DFT results

* BiO7Sm3 (space group Amm2, No. 38): r2SCAN, of the electrons alone, at long wavelengths refractive index 2.134, birefringence 0.031
* sodium scandium tetrafluoride (NaScF4) (space group Cc, No. 9): r2SCAN, of the electrons alone, at long wavelengths refractive index 1.499, birefringence 0.045 [measured: NaScF4 (hexagonal): refractive index 1.431 (at 589 nm, in the basal plane)]
* RbS2Sc (space group R-3m, No. 166): r2SCAN, of the electrons alone, at long wavelengths refractive index 2.260, birefringence 0.309
* Sc2Se3 (space group C2/m): r2SCAN, of the electrons alone, at long wavelengths refractive index 2.908, birefringence 0.113